Computed values

r²SCAN+rVV10 predicts that the neutral Te vacancy in lithium strontium bismuth telluride LiSr4BiTe3 (P-3m1) has a total magnetic moment change ΔM upon vacancy formation of 0.00 μB.